## orthorhombic tridymite (SiO2) (No. 20), (110) facet, 13.1 Å film
PBE results
remark: doubtful: it includes the strain energy of another functional's geometry
γ_surf: 1.80 J/m2
experiment: SiO2 (amorphous): mean surface energy = 0.27 J/m² (surface enthalpy)

## Be3Ni (I4/mmm)
PBEsol results
lattice parameter a: 3.127 Å
lattice parameter c: 6.794 Å